Calculated properties

A W atom (in F5W; bonded to 5 F, and to O of the surface) of the adsorbed product of the step WF6 → WF5* + F* on clean wurtzite ZnO(10$\bar{1}$0) (coverage 0.75 per nm²) was studied in HSE06 ΔSCF on r2SCAN+rVV10 geometries (remark: not checked against measurements; the product may have lower forms; less sure, as electrons probably drifted into a level that the hole pulls down; less sure for a transition metal in a compound), where its W 4f7/2 XPS peak shift in binding energy, referenced to W with 6 bonded F neighbours in WF$_6$ vapour equals -3.73 eV. Within r2SCAN ΔSCF on r2SCAN+rVV10 geometries, a W atom (bonded to 5 Cl, and to 2 Mo of the surface) of intact adsorbed WCl5 on clean Mo(110) (coverage 0.89 per nm²) (remark: not checked against measurements; at best metastable, as a reacted form is lower; less sure for a transition metal in a compound) is found to have a XPS chemical shift of W 4f7/2 vs. W bonded to 6 F in WF$_6$(g) (adsorbate-free surface work function added) of -9.63 eV, a tungsten 4f7/2 chemical shift (initial-state part, relative to tungsten bonded to 6 F in WF$_6$ vapour, after adding the work function of the surface without adsorbates) of -5.15 eV and a final-state (FS) term of the W 4f7/2 CLS (ref. W bound to 6 F in WF$_6$ gas, adsorbate-free surface WF added) of -4.48 eV. Within r2SCAN ΔSCF on r2SCAN+rVV10 geometries, a W atom (bonded to 4 N, and to O of the surface) of intact adsorbed W(NtBu)2(NMe2)2 on bare MgO(100) (coverage 0.57 per nm²) (remark: not checked against measurements; less sure for a transition metal in a compound) is found to have a core-level W 4f7/2 binding-energy shift (relative to W bonded to 4 N in gaseous W(NtBu)2(NMe2)2) of -0.21 eV, an initial-state part of the W 4f7/2 shift (relative to W bonded to 4 N in gaseous W(NtBu)2(NMe2)2) of 0.62 eV and a final-state (screening) part of the W 4f7/2 shift (relative to W bonded to 4 N in gaseous W(NtBu)2(NMe2)2) of -0.83 eV.